Simulation summary

DFT-PBEsol predicts that atomic hydrogen adsorbed on the (110) surface of Ni-Al compound NiAl (No. 221) (step-site H bonded to 1 edge plus 1 terrace Ni neighbors, non-reconstructed (5 4 1̄) slab, steps ∥ [11̄1], 10.5 Å terraces, 9.9 Å of step per adsorbate) (remark: not checked against measurements) has an energy relative to the best terrace site, lower of 2 distinct values of -0.05 eV and an energy relative to the best terrace site, higher of 2 distinct values of -0.04 eV.